DFT results

DFT-PBEsol gives MnCo₂Pb [Fm3̄m, No. 225] an average DOS within approximately ±0.4 eV of the Fermi level of 0.524 states/eV per atom, a near-EF spin polarization of 28.10 % and a largest on-site spin moment of 3.230 μ_B.
SCAN gives Tl_Al in Sr₂Al₃Sn [R3̄m, No. 166] (1 in 12) an average DOS within approximately ±0.4 eV of the Fermi level of 0.398 states/eV per atom.
optB86b-vdW gives Mg₄Hf₄CuAg₃Zn₄ [P4̄3m, No. 215] (remark: doubtful) an average DOS within approximately ±0.4 eV of the Fermi level of 0.381 states/eV per atom.
DFT (r2SCAN) gives C_N (site 2 of 7) in HfZr₄Ti₂N₇ [R3m, No. 160] (4.76% C) an average DOS within approximately ±0.4 eV of the Fermi level of 0.347 states/eV per atom.
DFT (LDA) gives N substituting for O (next to 1 Ru and 2 W) in RuWO5 [Amm2] (under -0.75% of biaxial strain in the (100) plane (on the ordered crystal's own axes), 5% N) an average DOS within approximately ±0.4 eV of the Fermi level of 0.306 states/eV per atom.
r2SCAN+SOC gives Ir_As in Cu₃AsS₄ [P4̄3m, No. 215] (1 in 4) an average DOS within approximately ±0.4 eV of the Fermi level of 0.357 states/eV per atom.
r2SCAN+rVV10 predicts that Cd_Zn (next to 8 Sc and 6 Zn) in Sc₅FeZn₄ [P4/mmm, No. 123] (1 in 16) has an average DOS within approximately ±0.4 eV of the Fermi level of 0.691 states/eV per atom.
r2SCAN+SOC gives Al_La× in La₆Al₂O [Fm3̄m, No. 225] (36-atom cell) an average DOS within approximately ±0.4 eV of the Fermi level of 0.932 states/eV per atom.
DFT (r2SCAN) predicts that V_Sn× in Mg₇InSn₂ [I4/mmm, No. 139] (30-atom cell) has an average DOS within approximately ±0.4 eV of the Fermi level of 0.309 states/eV per atom.
TM predicts that neutral antisite vanadium on the W sublattice (next to 4 S and 2 Se) in W₃VS₇Se [Pm, No. 6] (24-atom cell) has an average DOS within approximately ±0.4 eV of the Fermi level of 0.416 states/eV per atom.
r2SCAN+rVV10 gives Ta_Ni× in Ti₂TaNi₂Al₅ [P4/mbm, No. 127] (40-atom cell) an average DOS within approximately ±0.4 eV of the Fermi level of 0.570 states/eV per atom.
r2SCAN+SOC predicts that Si₅C [P4̄m2, No. 115] has an average DOS within approximately ±0.4 eV of the Fermi level of 0.039 states/eV per atom.